Relaxed structures from a DFT study of an extra F atom in amorphous W4N

They can include metastable forms, forms that only their symmetry keeps from distorting, and reference structures, such as a clean host or a free molecule. Many lattices were held, and may come from another functional. Learned potentials proposed many of the starting structures, and made any amorphous part.

A cell of the glass with one added F atom (1 F, 20 N and 80 W atoms), relaxed in r2SCAN:
101
Lattice="11.6266 -0.0855 0.0371 -0.0843 11.1101 -0.0422 0.0358 -0.0414 11.0282" pbc="T T T"
N 9.431 4.502 0.019
W 0.766 2.326 0.083
W 2.507 4.491 0.132
N 4.246 1.041 0.647
W 0.706 6.535 0.64
N 6.251 2.916 0.945
W 7.457 1.266 1.042
W 7.781 4.257 1.136
W 4.937 4.471 1.203
W 10.784 8.802 1.212
W 4.415 8.949 1.305
N 2.564 9.785 1.253
W 10.013 0.547 1.506
W 6.522 6.821 1.484
W 10.722 4.398 1.613
W 7.237 9.78 1.61
W 0.942 11.059 1.643
W 3.043 2.116 1.792
W 5.029 0.07 2.501
N 1.824 6.64 2.502
W 1.752 4.473 2.587
W 3.938 6.619 2.695
W 1.659 8.749 2.789
F 9.828 8.043 2.943
W 5.891 2.547 2.971
W 8.686 6.079 2.967
W 0.262 2.123 3.099
W 8.966 2.962 3.183
W 11.425 6.686 3.171
N 7.884 9.52 3.408
N 9.931 1.054 3.565
W 7.731 0.55 3.689
N 2.38 2.527 3.652
W 6.19 8.3 3.66
W 6.557 5.113 3.751
W 3.888 4.134 4.046
W 11.084 10.538 4.032
W 2.318 0.315 4.095
W 3.742 9.154 4.341
W 11.226 4.318 4.36
N 10.052 6.076 4.531
W 1.92 6.455 4.646
N 4.967 2.491 4.83
W 5.25 0.453 5.022
W 4.75 6.616 5.202
W 8.388 9.184 5.208
W 7.004 2.637 5.431
W 1.636 3.116 5.423
N 10.423 9.058 5.411
W 9.881 1.83 5.533
W 8.783 4.645 5.484
W 0.934 8.979 5.48
W 7.297 6.897 5.912
N 1.144 5.078 5.978
W 0.691 0.718 6.081
W 10.1 7.189 6.245
W 7.719 0.106 6.504
W 5.718 9.27 6.49
W 4.368 2.864 6.694
W 3.236 10.819 6.666
W 3.225 5.2 6.762
W 3.113 8.048 6.753
W 11.018 4.127 7.015
W 6.272 4.709 7.116
N 0.905 2.658 7.311
W 0.655 6.649 7.277
W 10.223 9.95 7.332
N 9.379 0.858 7.472
W 8.464 2.845 7.719
N 3.757 1.389 7.928
W 5.716 0.779 7.994
W 9.016 5.752 8.144
W 5.179 6.991 8.05
W 8.137 8.251 8.113
N 0.131 0.109 8.164
W 1.334 9.508 8.262
N 6.126 8.788 8.407
W 10.852 1.95 8.468
W 1.863 1.189 8.597
W 1.791 3.923 8.679
N 7.573 4.296 8.73
W 2.392 6.811 9.146
W 4.188 9.321 9.085
W 4.407 4.629 9.212
W 10.928 7.843 9.242
W 8.268 0.563 9.26
W 10.925 4.744 9.694
W 6.587 2.883 9.933
W 3.861 2.253 9.952
N 1.193 5.394 9.964
W 6.747 5.675 9.974
W 11.307 10.866 10.225
W 6.544 8.409 10.367
W 9.176 9.35 10.446
W 5.574 -0.012 10.574
N 7.406 10.447 10.643
W 2.738 -0.012 10.676
W 9.651 2.383 10.778
W 1.623 8.744 10.797
W 4.294 6.854 10.852
W 9.12 6.61 10.992

A cell of the glass after its guest was taken out (20 N and 80 W atoms), relaxed in r2SCAN:
100
Lattice="11.6266 -0.0855 0.0371 -0.0843 11.1101 -0.0422 0.0358 -0.0414 11.0282" pbc="T T T"
W 0.764 2.309 0.096
W 2.52 4.492 0.13
N 9.451 4.519 0.057
W 9.32 6.667 0.351
N 4.248 1.042 0.646
W 0.725 6.544 0.623
N 6.266 2.906 0.932
W 7.453 1.234 1.02
W 7.785 4.26 1.159
W 4.953 4.468 1.193
N 2.583 9.798 1.246
W 10.766 8.755 1.269
W 4.418 8.95 1.333
W 10.011 0.499 1.503
W 6.477 6.816 1.46
W 10.765 4.371 1.641
W 7.319 9.71 1.606
W 0.942 11.057 1.63
W 3.049 2.124 1.796
W 5.05 0.068 2.486
N 1.764 6.639 2.508
W 1.729 4.484 2.587
W 3.901 6.612 2.707
W 1.662 8.745 2.76
W 5.896 2.542 2.957
W 8.592 6.188 2.969
W 0.253 2.085 3.136
W 11.319 6.851 3.065
W 8.975 2.951 3.175
N 7.961 9.446 3.4
N 9.953 1.029 3.567
N 2.363 2.522 3.65
W 7.761 0.522 3.667
W 6.185 8.29 3.667
W 6.536 5.079 3.789
W 11.007 10.378 3.904
W 3.866 4.133 4.017
W 2.274 0.301 4.092
W 11.182 4.387 4.336
W 3.732 9.16 4.338
N 10.006 6.187 4.459
W 1.892 6.474 4.651
N 4.978 2.5 4.817
W 5.263 0.452 5.004
W 4.733 6.606 5.193
W 8.383 9.159 5.221
W 7.03 2.618 5.419
W 1.603 3.12 5.411
N 10.418 9.019 5.4
W 9.909 1.81 5.527
W 8.778 4.654 5.478
W 0.939 9.001 5.463
W 7.269 6.878 5.936
N 1.128 5.084 5.97
W 0.681 0.716 6.08
W 10.089 7.167 6.238
W 7.721 0.111 6.505
W 5.698 9.285 6.474
W 4.385 2.882 6.67
W 3.098 8.052 6.745
W 3.239 10.834 6.652
W 3.209 5.199 6.761
W 11.018 4.124 7.006
W 6.31 4.687 7.162
N 0.899 2.65 7.304
W 0.649 6.642 7.292
W 10.249 9.909 7.322
N 9.393 0.86 7.464
W 8.484 2.862 7.725
N 3.753 1.414 7.899
W 5.716 0.805 7.993
W 5.17 6.99 8.041
W 8.114 8.245 8.119
N 0.123 0.1 8.164
W 9.084 5.784 8.186
W 1.326 9.504 8.263
N 6.108 8.792 8.386
W 10.862 1.946 8.495
W 1.869 1.181 8.592
W 1.796 3.914 8.671
N 7.637 4.32 8.764
W 2.396 6.818 9.149
W 4.17 9.335 9.059
W 4.431 4.639 9.214
W 10.889 7.823 9.245
W 8.295 0.585 9.254
W 10.935 4.702 9.698
W 6.606 2.914 9.929
W 3.856 2.269 9.951
N 1.196 5.386 9.959
W 6.801 5.731 9.969
W 11.27 10.831 10.219
W 6.508 8.44 10.355
W 9.133 9.352 10.39
W 5.563 -0.004 10.552
W 2.737 0 10.671
N 7.403 10.492 10.672
W 1.625 8.753 10.791
W 9.681 2.398 10.854
W 4.296 6.848 10.853

A cell of the glass with one added F atom (1 F, 20 N and 80 W atoms), relaxed in r2SCAN:
101
Lattice="11.2217 -0.2864 0.2374 -0.2879 11.0609 -0.0119 0.238 -0.0116 11.4407" pbc="T T T"
W 9.281 8.028 0.263
W 7.284 10.509 0.363
N 10.565 2.851 0.459
W 2.939 8.678 0.469
W 6.362 2.252 0.565
W 4.779 -0.085 0.843
W 6.075 8.301 0.794
W 9.945 10.506 1.024
W 4.742 4.569 1.079
W 0.206 4.845 1.136
W 8.676 3.683 1.246
W 1.899 0.426 1.306
N 10.56 6.844 1.314
N 6.788 4.463 1.391
N 7.742 7.238 1.466
W 0.511 8.81 1.564
W 2.383 6.219 1.716
W 2.249 3.226 1.927
N 4.525 9.133 1.857
W 10.76 1.957 2.357
W 8.219 1.055 2.646
W 4.364 1.722 2.659
W 8.055 9.005 2.718
W 6.784 6.146 2.925
W 4.561 7.318 2.906
W 2.963 9.856 3.009
N 0.972 10.183 3.106
W 6.535 3.418 3.191
W 11 6.155 3.228
W 5.812 10.232 3.254
F 9.262 7.273 3.461
W 3.946 4.761 3.635
W 10.261 10.566 3.577
W 9.466 4.098 3.677
W 1.427 1.189 3.946
W 0.984 4.135 3.917
W 2.2 6.939 4.266
N 0.295 7.875 4.41
W 6.106 1.4 4.831
W 3.222 2.618 5.015
W 8.281 -0.148 5.059
W 9.631 8.518 5.116
W 1.297 9.481 5.128
W 3.85 0.188 5.178
W 10.032 1.948 5.192
N 6.742 3.245 5.223
W 6.912 8.317 5.155
W 4.173 8.789 5.239
W 7.517 5.114 5.486
W 4.925 6.331 5.577
N 9.012 3.642 5.726
W 0.06 6.521 5.945
W 2.413 4.895 6.119
W 5.112 3.853 6.244
W 10.836 -0.229 6.453
W 0.949 2.567 6.466
N 6.781 6.751 6.584
W 5.778 10.55 6.647
N 0.465 4.652 6.743
N 2.96 1.155 6.904
W 2.624 7.471 6.898
W 7.641 2.416 6.959
N 1.034 10.081 7.02
W 8.803 7.084 7.063
N 9.849 8.909 7.113
W 9.69 4.361 7.485
W 8.071 9.849 7.498
W 3.087 10.114 7.532
W 5.347 8.006 7.719
W 4.742 1.435 8.021
N 4.319 3.493 8.077
W 0.164 8.564 8.163
W 9.924 1.589 8.339
W 3.982 5.578 8.261
W 1.254 0.558 8.354
W 1.127 5.875 8.414
W 6.913 5.738 8.463
N 0.647 2.549 8.721
N 6.575 2.347 8.756
W 2.539 3.223 9.032
W 7.456 0.573 9.22
W 2.921 7.987 9.429
W 9.506 6.239 9.547
W 8.15 3.437 9.646
W 7.457 8.331 9.62
N 9.575 8.287 9.642
W 5.206 9.817 9.72
W 5.416 3.815 9.834
W 9.684 10.335 9.818
W 3.264 0.108 10.136
W 10.979 3.899 10.088
W 5.011 6.75 10.452
W 0.906 9.715 10.529
W 0.85 1.639 10.829
W 2.716 5.096 10.777
W 0.725 7.006 10.8
N 6.313 0.522 10.891
N 9.182 4.747 10.924
W 9.325 1.532 11.241
W 3.825 2.396 11.332
W 7.365 5.849 11.252

A cell of the glass after its guest was taken out (20 N and 80 W atoms), relaxed in r2SCAN:
100
Lattice="11.2217 -0.2864 0.2374 -0.2879 11.0609 -0.0119 0.238 -0.0116 11.4407" pbc="T T T"
W 9.275 8.034 0.231
W 7.291 10.507 0.352
N 10.598 2.893 0.491
W 2.941 8.698 0.454
W 6.356 2.259 0.573
W 4.791 -0.084 0.843
W 6.093 8.292 0.811
W 9.943 10.509 1.025
W 4.731 4.595 1.083
W 0.097 4.948 1.178
W 1.903 0.414 1.305
W 8.662 3.692 1.264
N 10.495 6.781 1.284
N 6.768 4.457 1.392
N 7.786 7.223 1.446
W 0.428 8.793 1.595
W 2.33 6.25 1.728
W 2.222 3.271 1.934
N 4.552 9.129 1.866
W 10.755 1.971 2.367
W 8.228 1.031 2.634
W 4.337 1.718 2.655
W 8.124 8.923 2.737
W 4.576 7.311 2.932
W 6.899 6.161 2.959
W 2.966 9.842 2.986
N 0.976 10.192 3.089
W 6.501 3.43 3.203
W 10.678 6.407 3.268
W 5.835 10.238 3.264
W 3.962 4.772 3.635
W 10.25 10.558 3.586
W 9.457 4.173 3.678
W 1.417 1.2 3.934
W 0.964 4.227 3.885
W 2.205 6.943 4.255
N 0.34 7.861 4.466
W 6.124 1.39 4.824
W 3.212 2.625 5.015
W 9.65 8.413 4.993
W 8.304 -0.179 5.064
W 6.946 8.259 5.097
W 1.315 9.499 5.109
W 3.864 0.191 5.152
W 10.037 1.952 5.197
N 6.753 3.248 5.228
W 4.189 8.776 5.228
W 7.538 5.124 5.49
W 4.921 6.32 5.602
N 9.029 3.649 5.715
W 0.09 6.488 5.967
W 2.414 4.892 6.127
W 5.126 3.858 6.251
W 10.536 10.766 6.443
W 0.937 2.563 6.458
N 6.793 6.753 6.59
W 5.802 10.534 6.634
N 0.476 4.626 6.768
N 2.974 1.159 6.878
W 2.631 7.477 6.893
W 7.645 2.424 6.965
N 1.049 10.07 7.011
W 8.822 7.065 7.074
N 9.863 8.844 7.066
W 9.698 4.346 7.49
W 8.091 9.817 7.489
W 3.103 10.12 7.519
W 5.36 8.007 7.712
W 4.768 1.428 7.984
N 4.314 3.482 8.085
W 0.176 8.572 8.176
W 1.254 0.549 8.343
W 9.921 1.581 8.335
W 3.973 5.566 8.268
W 1.133 5.873 8.436
W 6.906 5.717 8.452
N 0.647 2.54 8.734
N 6.578 2.342 8.765
W 2.54 3.209 9.052
W 7.459 0.558 9.205
W 2.931 7.993 9.433
W 9.511 6.232 9.543
W 7.453 8.319 9.616
N 9.565 8.293 9.617
W 8.147 3.43 9.658
W 5.205 9.816 9.724
W 5.4 3.806 9.845
W 9.684 10.343 9.81
W 3.265 0.131 10.122
W 10.988 3.899 10.105
W 5.015 6.747 10.452
W 0.908 9.727 10.534
W 0.833 1.625 10.828
W 2.707 5.1 10.802
W 0.719 7.023 10.809
N 6.33 0.522 10.886
N 9.192 4.742 10.933
W 9.337 1.551 11.246
W 7.361 5.838 11.249
W 3.803 2.396 11.354

A cell of the glass with one added F atom (1 F, 20 N and 80 W atoms), relaxed in r2SCAN:
101
Lattice="11.2217 -0.2864 0.2374 -0.2879 11.0609 -0.0119 0.238 -0.0116 11.4407" pbc="T T T"
W 6.443 2.283 0.411
W 9.406 8.072 0.365
W 2.945 8.693 0.443
W 7.349 10.562 0.418
N 10.685 2.993 0.633
W 4.54 10.917 0.757
W 6.232 8.272 0.86
W 4.817 4.563 1.026
W 10.015 10.529 1.071
W 1.932 0.308 1.298
W 8.711 3.662 1.327
W 0.111 5.028 1.347
N 10.655 6.713 1.44
N 6.828 4.453 1.459
N 7.973 7.197 1.602
W 2.453 6.179 1.659
N 4.612 9.159 1.843
W 2.333 3.21 1.924
W 0.48 8.669 1.914
W 10.832 1.962 2.434
W 4.564 1.718 2.541
W 8.236 1.072 2.66
W 8.143 9.09 2.811
W 4.614 7.38 2.887
W 6.851 6.093 2.96
W 2.97 9.757 2.973
W 9.51 6.706 3.163
N 0.991 10.314 3.165
W 6.52 3.458 3.277
W 5.793 10.243 3.325
W 4.045 4.889 3.558
W 9.539 4.178 3.728
W 10.239 10.639 3.655
W 1.062 4.32 3.771
N 0.065 7.798 3.906
W 1.444 1.206 4.035
W 2.209 7.015 4.128
W 3.454 2.759 4.684
W 6.141 1.395 4.963
W 3.84 0.093 5.05
W 1.217 9.39 5.078
W 8.251 -0.113 5.17
W 6.997 8.324 5.165
W 9.718 8.528 5.157
W 10.073 1.99 5.255
N 6.822 3.272 5.302
W 4.215 8.73 5.263
W 7.651 5.148 5.494
W 5.016 6.335 5.553
W 0.099 6.509 5.59
N 9.152 3.724 5.724
N 2.452 1.405 5.87
W 2.457 4.887 6.073
W 5.192 3.874 6.298
W 0.995 2.64 6.504
W 10.74 -0.274 6.598
N 6.859 6.736 6.604
N 0.478 4.773 6.708
W 5.606 10.529 6.746
W 2.592 7.372 6.779
N 0.993 10.123 6.987
W 7.802 2.656 7.091
W 8.835 7.102 7.141
W 3.81 1.589 7.32
N 9.788 8.903 7.252
W 9.758 4.482 7.527
W 2.922 9.857 7.557
W 7.97 9.875 7.593
W 5.439 7.915 7.74
N 4.41 3.502 8.132
W 3.98 5.571 8.245
W 0.193 8.592 8.219
N 4.668 0.026 8.347
W 9.954 1.704 8.333
W 6.982 5.578 8.439
W 1.115 5.901 8.399
W 1.173 0.553 8.464
F 6.229 1.913 8.463
N 0.648 2.585 8.679
W 2.554 3.253 8.976
W 7.7 0.732 9.357
W 2.961 7.93 9.425
W 9.625 6.275 9.634
W 7.548 8.225 9.711
W 5.315 9.672 9.737
W 8.311 3.571 9.801
N 9.666 8.321 9.768
W 5.448 3.811 9.862
W 9.784 10.328 9.903
W 3.342 0.18 9.98
W 11.058 3.939 10.18
W 5.066 6.707 10.465
W 1.014 9.803 10.599
N 6.366 0.481 10.806
W 2.717 5.067 10.81
W 0.807 7.07 10.914
W 1.106 1.915 11.002
N 9.309 4.832 11.068
W 9.523 1.564 11.3
W 7.41 5.83 11.303
W 3.808 2.304 11.378

A cell of the glass with one added F atom (1 F, 20 N and 80 W atoms), relaxed in r2SCAN:
101
Lattice="11.3668 0.1282 0.0085 0.1255 11.105 -0.0033 0.0066 -0.0016 11.4419" pbc="T T T"
W 9.368 6.82 0.097
W 1.007 0.476 0.213
N 10.889 2.032 0.211
W 3.745 7.584 0.161
W 6.047 9.087 0.181
W 9.269 0.798 0.445
W 5.968 5.961 0.427
W 6.43 0.833 0.453
N 4.343 1.407 0.626
W 7.915 4.353 0.981
W 11.121 9.241 0.969
W 4.867 3.237 1.366
W 1.739 3.605 1.633
W 8.256 9.465 1.68
N 11.18 11.091 1.788
N 7.844 0.395 1.889
N 1.276 5.722 1.904
N 9.699 7.997 1.901
W 3.467 5.629 1.988
W 2.789 1.266 2.075
W 10.588 5.204 2.06
W 1.759 7.853 2.168
W 11.023 1.97 2.317
N 9.516 3.582 2.323
W 3.774 9.528 2.266
W 5.938 7.84 2.528
W 7.897 2.291 2.637
W 8.306 6.672 2.691
W 6.3 10.855 3.047
W 5.928 4.957 3.141
W 1.219 10.687 3.28
F 9.439 9.845 3.465
N 9.542 1.519 3.664
W 10.877 8.107 3.771
W 3.547 3.531 3.865
W 1.065 5.11 3.976
N 1.469 7.176 4.174
W 3.77 0.32 4.375
W 5.756 2.235 4.401
W 10.086 3.426 4.401
W 3.759 6.472 4.41
W 1.36 2.314 4.686
W 5.124 8.954 4.743
W 7.843 9.27 4.731
W 2.441 8.907 4.863
W 7.539 4.115 4.978
W 9.598 6.083 5.016
W 6.672 6.82 5.06
W 8.269 1.311 5.183
W 11.043 9.704 5.888
N 9.678 11.077 5.919
W 5.131 4.617 5.965
W 6.184 0.091 6.104
W 0.972 6.864 6.133
W 1.681 0.104 6.21
W 2.475 4.586 6.315
W 10.808 1.514 6.464
W 3.857 2.005 6.461
W 11.323 4.329 6.634
N 10.553 6.175 6.848
W 4.011 7.216 6.842
W 4.203 9.992 6.876
W 8.862 3.374 7.081
W 9.16 7.788 7.053
W 6.702 8.608 7.229
W 7.421 5.709 7.3
W 6.374 2.754 7.391
N 11.293 8.404 7.359
N 4.853 0.697 7.748
W 8.559 0.261 7.799
W 1.819 9.019 7.755
W 1.634 2.343 7.866
W 3.855 3.962 8.457
W 9.971 5.68 8.788
N 9.993 10.072 8.806
W 0.305 11.042 8.792
W 3.052 0.16 8.87
W 10.381 2.656 8.895
W 5.461 6.001 8.928
W 2.508 6.728 9.05
W 6.173 10.832 9.13
N 0.47 6.388 9.321
W 4.335 8.679 9.261
W 1.073 4.443 9.376
W 10.948 8.344 9.47
W 7.702 7.534 9.557
N 1.45 1.255 9.697
W 8.054 1.855 9.797
W 7.921 4.642 9.765
N 6.048 1.529 9.975
W 5.699 3.433 10.282
W 8.724 10.069 10.302
N 5.698 7.455 10.404
W 3.003 2.297 10.666
W 1.764 9.15 10.668
W 3.429 4.927 10.915
N 1.588 3.703 11.121
W 10.459 3.922 11.188
W 0.872 6.535 11.387
N 8.055 8.481 11.37
W 3.95 10.709 11.372

A cell of the glass after its guest was taken out (20 N and 80 W atoms), relaxed in r2SCAN:
100
Lattice="11.3668 0.1282 0.0085 0.1255 11.105 -0.0033 0.0066 -0.0016 11.4419" pbc="T T T"
W 9.266 6.865 0.121
W 3.62 7.569 0.147
W 5.974 9.049 0.117
N 10.868 2.009 0.164
W 0.974 0.451 0.256
W 6.414 0.658 0.434
W 9.263 0.742 0.419
W 5.89 5.961 0.381
N 4.355 1.363 0.643
W 11.089 9.286 0.927
W 7.926 4.426 0.991
W 4.822 3.214 1.372
W 1.733 3.629 1.633
W 8.229 9.382 1.56
N 11.127 11.098 1.818
N 7.864 0.351 1.87
N 1.245 5.742 1.918
W 3.476 5.609 1.983
W 2.762 1.254 2.053
W 10.512 5.338 2.137
W 1.684 7.836 2.149
W 3.759 9.52 2.243
W 11.013 1.984 2.275
N 9.54 3.601 2.264
W 5.882 7.831 2.478
W 7.913 2.283 2.58
W 8.395 6.802 2.738
W 5.969 4.987 3.108
N 9.35 8.789 3.051
W 6.474 10.901 3.246
W 1.162 10.628 3.313
N 9.545 1.521 3.608
W 3.577 3.543 3.851
W 10.93 8.136 3.944
W 1.08 5.101 3.995
N 1.642 7.126 4.228
W 3.787 0.318 4.307
W 5.794 2.266 4.369
W 10.107 3.391 4.387
W 3.757 6.469 4.397
W 1.381 2.317 4.64
W 5.167 8.948 4.708
W 8.074 9.162 4.665
W 2.453 8.922 4.877
W 7.572 4.125 4.96
W 6.725 6.839 5.032
W 8.304 1.338 5.146
W 9.674 5.964 5.057
W 5.154 4.626 5.946
W 11.055 9.737 5.9
N 9.689 11.105 5.867
W 6.216 0.102 6.071
W 1.716 0.124 6.2
W 1.039 6.838 6.185
W 2.517 4.579 6.339
W 3.888 2.01 6.422
W 10.833 1.514 6.462
W 11.366 4.282 6.658
W 4.04 7.239 6.809
W 4.232 10.026 6.826
N 10.619 6.141 6.892
W 9.238 7.776 6.93
W 8.9 3.373 7.09
W 6.73 8.623 7.202
W 7.461 5.685 7.28
W 6.396 2.733 7.363
N 11.336 8.389 7.363
N 4.899 0.734 7.716
W 1.849 9.031 7.738
W 8.575 0.276 7.756
W 1.64 2.334 7.868
W 3.862 3.886 8.485
N 9.998 10.069 8.741
W 3.07 0.166 8.834
W 9.961 5.697 8.812
W 0.31 11.041 8.756
W 5.446 5.949 8.885
W 10.383 2.644 8.96
W 2.489 6.708 9.032
W 6.162 10.803 9.079
W 4.334 8.674 9.205
N 0.463 6.382 9.311
W 1.068 4.435 9.387
W 7.61 7.532 9.446
W 10.943 8.355 9.424
N 1.447 1.222 9.7
W 8.035 1.831 9.774
W 7.907 4.619 9.786
N 6.061 1.477 10.037
W 8.727 10.043 10.238
W 5.703 3.395 10.302
N 5.626 7.413 10.356
W 2.977 2.27 10.684
W 1.745 9.136 10.657
W 3.418 4.904 10.896
N 1.549 3.678 11.135
W 10.439 3.936 11.245
N 7.986 8.455 11.255
W 3.91 10.685 11.33
W 0.59 6.495 11.408

A cell of the glass with one added F atom (1 F, 20 N and 80 W atoms), relaxed in r2SCAN:
101
Lattice="11.3668 0.1282 0.0085 0.1255 11.105 -0.0033 0.0066 -0.0016 11.4419" pbc="T T T"
N 10.975 1.991 0.149
W 9.227 6.745 0.079
W 3.832 7.548 0.091
W 6.073 9.077 0.087
W 1.066 0.438 0.304
W 6.458 0.881 0.325
W 6.091 5.894 0.404
W 9.327 0.833 0.52
N 4.405 1.405 0.574
W 7.976 4.104 0.921
W 11.148 9.363 0.891
W 4.901 3.272 1.349
W 1.831 3.604 1.628
W 8.259 9.464 1.583
N 7.754 0.378 1.817
N 1.23 5.691 1.837
W 3.529 5.72 1.944
N 11.186 11.187 1.853
W 2.926 1.222 2.065
W 10.508 5.143 2.054
W 1.583 7.785 2.125
W 3.668 9.386 2.179
W 11.304 2.125 2.303
W 5.871 7.774 2.446
N 9.502 3.403 2.496
W 8.433 6.8 2.63
W 7.762 2.185 2.679
W 6.241 10.724 2.92
N 9.318 8.733 3.044
W 6.032 4.937 3.08
W 1.155 10.735 3.397
F 9.311 0.885 3.52
W 3.583 3.587 3.858
W 1.042 5.035 3.943
W 10.88 8.024 3.925
N 7.869 5.463 3.995
N 1.608 7.041 4.224
W 3.732 0.197 4.299
W 5.667 2.14 4.349
W 3.718 6.438 4.367
W 10.097 3.354 4.476
W 7.966 9.119 4.638
W 1.411 2.26 4.717
W 5.128 8.883 4.664
W 2.413 8.86 4.848
W 9.652 5.825 5.012
W 6.717 6.794 5.081
W 8.223 1.26 5.215
W 7.452 3.897 5.191
W 11.024 9.654 5.885
N 9.664 11.013 5.861
W 5.094 4.549 5.979
W 6.322 11.088 5.997
W 1.704 0.044 6.248
W 1.019 6.78 6.179
W 10.813 1.441 6.393
W 3.858 1.945 6.407
W 2.48 4.52 6.359
W 11.363 4.232 6.675
W 4.102 7.147 6.794
W 4.203 9.941 6.795
N 10.561 6.065 6.859
W 9.189 7.7 6.897
W 8.837 3.25 7.193
W 6.709 8.572 7.194
W 7.416 5.652 7.375
N 11.324 8.332 7.355
N 4.89 0.619 7.642
W 6.354 2.371 7.628
W 1.851 8.946 7.737
W 8.63 0.237 7.751
W 1.671 2.25 7.873
W 3.898 3.854 8.486
W 3.118 0.071 8.848
W 10.041 5.675 8.832
N 10.03 10.077 8.758
W 0.384 10.982 8.818
W 10.486 2.579 8.877
W 5.417 5.987 8.934
W 2.54 6.691 9
W 6.289 10.81 9.073
W 4.383 8.682 9.196
W 1.155 4.423 9.32
N 0.503 6.373 9.294
W 10.94 8.354 9.428
W 7.702 7.6 9.461
N 1.537 1.16 9.73
N 6.132 1.609 9.715
W 7.947 4.659 9.751
W 8.18 1.891 9.888
W 5.759 3.449 10.314
W 8.82 10.123 10.3
N 5.764 7.416 10.376
W 3.021 2.255 10.675
W 1.824 9.077 10.694
W 3.433 4.897 10.921
N 1.601 3.697 11.104
W 10.538 3.857 11.156
N 8.117 8.499 11.284
W 0.459 6.434 11.353
W 4.029 10.671 11.357

A cell of the glass after its guest was taken out (20 N and 80 W atoms), relaxed in r2SCAN:
100
Lattice="11.3668 0.1282 0.0085 0.1255 11.105 -0.0033 0.0066 -0.0016 11.4419" pbc="T T T"
W 9.218 6.755 0.078
W 3.75 7.532 0.09
W 6.066 9.066 0.092
N 10.97 1.981 0.165
W 1.025 0.426 0.343
W 6.495 0.787 0.363
W 6.029 5.894 0.393
W 9.334 0.819 0.53
N 4.413 1.377 0.588
W 7.961 4.207 0.899
W 11.133 9.348 0.965
W 4.858 3.256 1.351
W 1.794 3.571 1.611
W 8.249 9.459 1.597
N 7.871 0.384 1.911
N 1.254 5.697 1.866
W 3.488 5.655 1.947
N 11.119 11.185 1.926
W 2.889 1.198 2.064
W 10.52 5.194 2.062
W 1.634 7.791 2.129
W 3.732 9.409 2.205
W 11.175 2.105 2.349
N 9.449 3.533 2.425
W 5.894 7.813 2.449
W 7.879 2.237 2.699
W 8.521 6.885 2.683
W 6.038 4.963 3.057
N 9.384 8.814 3.054
W 6.386 10.831 3.07
W 1.176 10.67 3.357
W 3.549 3.567 3.861
W 10.926 8.012 3.918
W 1.035 5.038 3.965
N 7.878 5.53 3.984
N 1.634 7.043 4.223
W 3.755 0.233 4.307
W 3.74 6.448 4.338
W 5.692 2.195 4.364
W 10.025 3.277 4.427
W 5.202 8.914 4.648
W 1.388 2.244 4.713
W 8.225 9.355 4.809
W 2.442 8.859 4.866
W 9.665 5.822 5.035
W 8.204 1.294 5.129
W 6.704 6.808 5.092
W 7.439 3.959 5.167
N 9.615 10.932 5.548
W 11.046 9.632 5.882
W 5.073 4.555 5.967
W 6.307 11.152 6.042
W 1.707 0.033 6.22
W 1.03 6.78 6.185
W 10.763 1.382 6.31
W 3.848 1.955 6.416
W 2.471 4.517 6.357
W 11.344 4.196 6.648
W 4.111 7.151 6.774
W 4.224 9.946 6.787
N 10.584 6.051 6.876
W 9.21 7.687 6.933
W 8.834 3.257 7.16
W 6.702 8.599 7.154
W 7.404 5.665 7.359
N 11.336 8.328 7.37
W 6.366 2.39 7.638
W 8.663 0.166 7.662
N 4.874 0.64 7.672
W 1.872 8.947 7.747
W 1.632 2.23 7.859
W 3.87 3.829 8.502
W 10.462 2.557 8.844
W 10.033 5.668 8.842
N 10.024 10.052 8.769
W 0.362 10.982 8.76
W 3.111 0.061 8.851
W 5.415 5.959 8.929
W 2.53 6.682 8.984
W 6.27 10.786 9.074
W 4.392 8.668 9.195
W 1.146 4.396 9.312
N 0.509 6.356 9.303
W 7.669 7.6 9.437
W 10.973 8.345 9.443
N 1.506 1.122 9.73
W 7.932 4.624 9.734
N 6.13 1.565 9.773
W 8.176 1.836 9.857
W 5.755 3.409 10.336
W 8.801 10.108 10.289
N 5.713 7.413 10.375
W 2.99 2.23 10.673
W 1.798 9.082 10.696
W 3.425 4.868 10.913
N 1.556 3.684 11.105
W 10.506 3.831 11.156
N 8.101 8.488 11.278
W 4.006 10.664 11.339
W 0.478 6.432 11.369
